Computed values

crystal; symmetry; system; functional; remark; phonon frequency at 50% cumulative lattice thermal conductivity [THz]; phonon mean free path at 50% cumulative thermal conductivity [nm]
3C-SiC; F-43m; Gd incorporated on the C sublattice, charge +3, Gd relaxed off the site, no free-carrier scattering, 1e20 defects/cm³, 300 K, relaxation-time approximation; r2SCAN + T-matrix and Boltzmann transport; "this method missed its lab check on dopants that give free carriers; the defect's scattering is probably a little low; may not be converged in the phonon mesh"; 2.0; 270